Simulation summary

r²SCAN + SOC predicts that double perovskite Ca2CrTaO6 has an orbital moments (spins along [1 0 −0.19], Cr) of -0.031 μB.